DFT-PBEsol predicts that V₂Co₃Al in P4/mmm, no. 123 has an elastic constant C13 of 165.6 GPa, an elastic constant C33 of 305.3 GPa, an elastic constant C44 of 117.5 GPa, a largest spin moment on one atom of 1.288 μB, a Poisson's ratio (Hill average) of 0.310 and a longitudinal speed of sound in a polycrystal of 6.688 km/s. DFT-HSE06 gives Sr₂Sc in R-3m, no. 166 an elastic constant C13 of 12.01 GPa, an elastic constant C33 of 27.39 GPa, an elastic constant C44 of 7.59 GPa, a Poisson's ratio (Hill average) of 0.339, a longitudinal speed of sound in a polycrystal of 2.982 km/s and a transverse speed of sound in a polycrystal of 1.472 km/s. DFT-PBEsol predicts that MgIn₂Te₄ in P-42m, no. 111 has an elastic constant C13 of 19.95 GPa, an elastic constant C33 of 32.73 GPa, an elastic constant C44 of 17.56 GPa, a Poisson's ratio (Hill average) of 0.286, a longitudinal speed of sound in a polycrystal of 2.925 km/s and a transverse speed of sound in a polycrystal of 1.601 km/s. DFT-PBEsol predicts that ZnTa2O6 in P42/mnm has an elastic constant C13 of 151.1 GPa, an elastic constant C33 of 379.6 GPa, an elastic constant C44 of 78.31 GPa, a Poisson's ratio (Hill average) of 0.314, a longitudinal speed of sound in a polycrystal of 6.085 km/s and a transverse speed of sound in a polycrystal of 3.168 km/s. DFT-HSE06 gives PbB₂SiO₆ in R-3, no. 148 an elastic constant C13 of 93.21 GPa, an elastic constant C33 of 147.2 GPa, an elastic constant C44 of 41.99 GPa, a Poisson's ratio (Hill average) of 0.295, a longitudinal speed of sound in a polycrystal of 6.466 km/s and a transverse speed of sound in a polycrystal of 3.487 km/s. DFT-PBEsol predicts that Ga₂AlBAs₄ in P-42m, no. 111 has an elastic constant C13 of 57.57 GPa, an elastic constant C33 of 123.9 GPa, an elastic constant C44 of 63.47 GPa, a Poisson's ratio (Hill average) of 0.243, a Vickers hardness (empirical estimate) of 7.682 GPa and a longitudinal speed of sound in a polycrystal of 5.534 km/s. DFT-PBEsol gives YAgCu in I4mm an elastic constant C13 of 79.52 GPa, an elastic constant C33 of 136.6 GPa, an elastic constant C44 of 32.93 GPa, a Drude plasma energy (mean over directions) of 4.707 eV, a Drude plasma energy (in the basal plane) of 5.009 eV and a Drude plasma energy (along c) of 4.034 eV. DFT-HSE06 predicts that MgSnCl6 in R-3 has an elastic constant C13 of 18.45 GPa, an elastic constant C33 of 62.02 GPa, an elastic constant C44 of 22.97 GPa, a Poisson's ratio (Hill average) of 0.200, a longitudinal speed of sound in a polycrystal of 4.024 km/s and a transverse speed of sound in a polycrystal of 2.464 km/s. DFT-PBEsol predicts that YScTa in I4mm, no. 107 has an elastic constant C13 of 46.13 GPa, an elastic constant C33 of 113.5 GPa, an elastic constant C44 of 33.76 GPa, a Drude plasma energy (mean over directions) of 3.399 eV, a Drude plasma energy (in the basal plane) of 3.543 eV and a Drude plasma energy (along c) of 3.092 eV. DFT-PBEsol gives RaMgBiH in P3m1, no. 156 an elastic constant C13 of 18.49 GPa, an elastic constant C33 of 36.09 GPa, an elastic constant C44 of 26.45 GPa, a Poisson's ratio (Hill average) of 0.221, a longitudinal speed of sound in a polycrystal of 2.977 km/s and a transverse speed of sound in a polycrystal of 1.782 km/s. DFT-PBEsol predicts that B₅PAs₃Sb in R3m, no. 160 has an elastic constant C13 of 41.38 GPa, an elastic constant C33 of 332.7 GPa, an elastic constant C44 of 109.0 GPa, a Poisson's ratio (Hill average) of 0.157, a Vickers hardness (empirical estimate) of 18.16 GPa and a longitudinal speed of sound in a polycrystal of 7.596 km/s. DFT-PBEsol gives YCuOSe in P4/nmm, no. 129 an elastic constant C13 of 61.98 GPa, an elastic constant C33 of 113.5 GPa, an elastic constant C44 of 30.04 GPa, a Poisson's ratio (Hill average) of 0.307, a longitudinal speed of sound in a polycrystal of 4.764 km/s and a transverse speed of sound in a polycrystal of 2.513 km/s. DFT-PBEsol predicts that Rb₂Sr₂AsSb in P4mm, no. 99 has an elastic constant C13 of 13.33 GPa, an elastic constant C33 of 29.57 GPa, an elastic constant C44 of 4.25 GPa, a Poisson's ratio (Hill average) of 0.310, a longitudinal speed of sound in a polycrystal of 2.760 km/s and a transverse speed of sound in a polycrystal of 1.449 km/s. DFT-PBEsol predicts that YScSb₂ in R-3m, no. 166 has an elastic constant C13 of 53.13 GPa, an elastic constant C33 of 100.9 GPa, an elastic constant C44 of 56.01 GPa, a Poisson's ratio (Hill average) of 0.268, a longitudinal speed of sound in a polycrystal of 4.489 km/s and a transverse speed of sound in a polycrystal of 2.526 km/s. DFT-PBEsol gives KNa₂As in R3m, no. 160 an elastic constant C13 of 2.46 GPa, an elastic constant C33 of 18.74 GPa, an elastic constant C44 of 4.65 GPa, a Poisson's ratio (Hill average) of 0.240, a longitudinal speed of sound in a polycrystal of 3.504 km/s and a transverse speed of sound in a polycrystal of 2.049 km/s. DFT-PBEsol gives KLaSTe in R3m, no. 160 an elastic constant C13 of 19.99 GPa, an elastic constant C33 of 45.69 GPa, an elastic constant C44 of 19.19 GPa, a Poisson's ratio (Hill average) of 0.256, a longitudinal speed of sound in a polycrystal of 3.678 km/s and a transverse speed of sound in a polycrystal of 2.106 km/s.